Computed values

PET-OMat-S (machine-learned potential) predicts that MgMn2Hg2Te5 in Imm2 has an arithmetic mean of the Voigt and Reuss shear moduli of 12.10 GPa, an aggregate Young's modulus Y (VRH) of 32.61 GPa, a Voigt-Reuss-Hill Poisson ratio ν$_{VRH}$ of 0.348, a longitudinal sound velocity v$_{l}$ (polycrystalline) of 3.019 km s⁻¹, a polycrystalline shear wave velocity of 1.457 km s⁻¹ and a Debye temperature from elastic constants of 150.2 K.
HSE06+D3 gives C$_{10}$H$_{6}$Se$_{2}$ in P$\bar{1}$, no. 2 (under an applied pressure of 0.5 GPa) a longest Se bond length in the first coordination shell of 1.878 Å and a volume change of -4.393 %.
r2SCAN gives Pd$_{6}$Ni$_{2}$AuSn$_{3}$ in C2/m, no. 12 a volume of 15.6 Å³/atom.
HSE06 gives GaAlBSb$_{3}$ in Cc, no. 9 (P1 ordered phase, 71% dissimilar pairs) a formation energy of 0.01 eV per atom.
revTPSS predicts that Ba2TlNbO6 in Fm-3m (remark: doubtful: it includes the strain energy of another functional's geometry) has an energy per atom referenced to the I4/m structure of 4.23 meV per atom.
mBEEF predicts that D019 WIr$_{3}$ has a mean density of states in a window of roughly ±0.2 eV centred on E$_{F}$ of 0.513 states/eV per atom.
rev-vdW-DF2 gives ZrSn$_{4}$S$_{7}$Se$_{3}$ in P3m1, no. 156 a volume of 23.8 Å³/atom.
v2-sregTM predicts that CdI2-type zirconium ditelluride has a mean density of states in a window of roughly ±0.2 eV centred on E$_{F}$ of 0.273 states/eV per atom and an average v$_{F}$ of 4.021 10⁵ m/s.
v2-sregTM gives Au$_{4}$Cu$_{3}$In in I4/mmm, no. 139 (under uniaxial strain of +2.4% in the [100] direction) a mean density of states in a window of roughly ±0.2 eV centred on E$_{F}$ of 0.322 states/eV per atom.
r2SCAN gives aluminum tetraoxycarbide in Cmc2$_{1}$, no. 36 (shear strain of +4.5% between the [010] and [100] directions) an electron band mass of 0.39 mₑ.
r2SCAN+D3(BJ) gives V2Pt2Se5Te3 in P3m1 a theoretical band-gap energy of 0.00 eV.
PBEsol gives Na2MnF6 in P-31m (spins alternating (10-10) planes) a largest local magnetic moment (spin contribution) of 2.488 Bohr magnetons and a ΔE vs. FM start of -0.31 meV per Mn atom.
PBEsol gives ordered Cu$_{2}$ZnSi$_{0.5}$Ge$_{0.5}$S$_{2}$Te$_{2}$ in Amm2, no. 38 a volume of 21.9 Å³/atom.
MACE-MPA-0+D3(BJ) (machine-learned potential) gives ordered P$_{2}$Se$_{2.75}$S$_{0.25}$ in P1, no. 1 a formation energy of -0.01 eV per atom.
r2SCAN predicts that GdCdAsO in P4/nmm, no. 129 (ε$_{biax}$ = -2.4% in the (001) plane, all other strains zero) has a largest local magnetic moment (spin contribution) of 6.751 Bohr magnetons, a strain energy per atom of 15.99 meV per atom and an avg. in-plane stress (+ = tension) of -5.656 GPa.
LDA gives TlGeS3 in P-31m a volume of 21.9 Å³/atom.
PBEsol+DMFT predicts that Sr2FeZnO6 in Fm-3m has a long-time d-shell moment in the paramagnet (maximum over sites) of 2.888 Bohr magnetons and a highest instantaneous on-site magnetic moment of the d electrons of 3.155 Bohr magnetons.
PBEsol+U predicts that EuCo$_{4}$P$_{3}$ in P4/mmm, no. 123 has a net spin moment of 0.88 μB/atom.
r2SCAN+D3(BJ) gives thiourea in P2$_{1}$2$_{1}$2, no. 18 (under an applied pressure of 0.5 GPa) an electron band mass of 1.16 mₑ.
CAM-B3LYP gives TeAsI in P21/m (-1.2% biaxial strain in the (100) plane) a theoretical smallest direct gap of 3.466 eV.
DD-r2SCANH gives ordered SrS$_{0.5}$Te$_{0.5}$ in P4/nmm, no. 129 a theoretical band-gap energy of 3.45 eV.
PBEsol gives Hf2ZrO in Cc (-0.5% biaxial strain in the (001) plane) a theoretical band-gap energy of 0.00 eV.
OFR2 gives chalcopyrite AgInSe2 in I-42d (-0.5% biaxial strain in the (110) plane) (remark: doubtful: the gap is so narrow that the bands may be crossed or inverted) a theoretical band-gap energy of 0.10 eV. Experiment gives unstrained AgInSe2 (I-42d) a band gap of 1.18 eV.
N12 predicts that AgCa$_{2}$GaTe$_{4}$ in I$\bar{4}$2m, no. 121 (remark: doubtful) has a harmonic mean of the directional hole effective masses of 2.465 mₑ.